Computed values

a collision-limit estimate on ωB97M(2)//PBE0-D3(BJ) run on the gas-phase reaction ZnH(iPr) → ZnH + iPr (remark: not checked against measurements) finished: log10(k∞,max/s⁻¹) at 200 °C = -11.3, log10(k∞,max/s⁻¹) at 300 °C = -6.2, log10(k∞,max/s⁻¹) at 400 °C = -2.6
a collision-limit estimate on ωB97M(2)//PBE0-D3(BJ) run on the gas-phase reaction Ni(EtCp)2 → Ni(EtCp) + EtCp (remark: not checked against measurements) finished: log10(k∞,max/s⁻¹) at 200 °C = -20.2, log10(k∞,max/s⁻¹) at 300 °C = -13.1, log10(k∞,max/s⁻¹) at 400 °C = -8.1
a collision-limit estimate on r2SCAN-D4//PBE0-D3(BJ) run on gas-phase reaction Be(OH)2 → Be(OH) + OH (remark: not checked against measurements) finished: log10(k∞,max/s⁻¹) at 200 °C = -43.5, log10(k∞,max/s⁻¹) at 300 °C = -32.9, log10(k∞,max/s⁻¹) at 400 °C = -25.4
a collision-limit estimate on ωB97M-V//PBE0-D3(BJ) run on gas-phase reaction Zr(NH2)(NMe2)3 → Zr(NH2)(NMe2)2 + NMe2 (remark: not checked against measurements) finished: log10(k∞,max/s⁻¹) at 200 °C = -21.0, log10(k∞,max/s⁻¹) at 300 °C = -14.0, log10(k∞,max/s⁻¹) at 400 °C = -9.2